Calculated properties

Formula & Symmetry & Case & Functional & Nearest-neighbour Nb–N distance, charge state +2 [Å] & off-centre displacement of the Nb atom at charge +2 [Å] & Nearest-neighbour Nb–N distance, charge state +1 [Å] & off-centre displacement of the Nb atom at charge +1 [Å] & Nearest-neighbour Nb–N distance, charge state 0 [Å] & off-centre displacement of the Nb atom at charge 0 [Å] \\
\hline
monoclinic GaAl7N8 & #8 & Nb incorporated on the Al sublattice (NbAl), alloy with ordered site occupancy, 4b crystallographic site with 4 adjacent nitrogen atoms, 1.89 Å away on average & DD-RSH-CAM & 1.92 & 0.05 & 1.97 & 0.14 & 2.04 & 0.23 \\